| Formula | Symmetry | System | Theory | Average outward relaxation of the first-neighbor shell around the defect [Å] | Maximum atomic displacement in the host lattice [Å] |
|---|---|---|---|---|---|
| rhombohedral ordered Cd0.25Zn0.75S0.5Se0.5 | R3m, No. 160 | neutral zinc vacancy (V_Zn) (next to 4 S), 32-atom cell | DFT (r2SCAN) | 0.009 | 0.219 |
| hexagonal RhMnAs | P6_3mc, No. 186 | neutral antisite rhodium on the manganese sublattice (Rh_Mn), 36-atom cell | DFT (r2SCAN) | -0.011 | 0.058 |
| orthorhombic ordered In1.5Ga0.5NAs | Amm2, No. 38 | neutral antisite nitrogen on the arsenic sublattice (N_As), 32-atom cell | DFT (r2SCAN) | -0.340 | 0.360 |
| tetragonal TiCs2Br5I | I4mm, No. 107 | neutral titanium vacancy (V_Ti), 36-atom cell | DFT (r2SCAN) | -0.175 | 2.284 |
| tetragonal AgRhMg5 | P4/mmm, No. 123 | neutral rhodium vacancy (V_Rh), 28-atom cell | DFT (r2SCAN) | 0.032 | 0.126 |
| monoclinic ordered InP0.5As0.5 | Cc, No. 9 | neutral phosphorus vacancy (V_P) (site 2 of 2), 32-atom cell | DFT (r2SCAN) | -0.176 | 0.617 |
| orthorhombic Ga3In2BAs6 | Pmm2, No. 25 | neutral indium vacancy (V_In) (site 1 of 2), 24-atom cell | DFT (r2SCAN) | -0.382 | 0.495 |
| ScPt2Zn | I-4m2 | neutral Pt-on-Sc antisite, 36-atom cell | DFT (r2SCAN) | -0.023 | 0.161 |
| tetragonal Sn2Pd9Hf | P4/mmm, No. 123 | neutral palladium vacancy (V_Pd) (site 3 of 4), 24-atom cell | DFT (r2SCAN) | -0.027 | 0.055 |
| tetragonal PtRh2Fe | P4/mmm, No. 123 | neutral rhodium vacancy (V_Rh), 32-atom cell | DFT (r2SCAN) | -0.027 | 0.047 |
| CsSc2F7 | Cmmm | neutral F vacancy (site 3 of 3), 30-atom cell | DFT (r2SCAN) | -0.166 | 1.069 |
| NaSc2BiO6 | R3 | neutral O vacancy (4-fold site), 40-atom cell | DFT (r2SCAN) | 0.210 | 0.409 |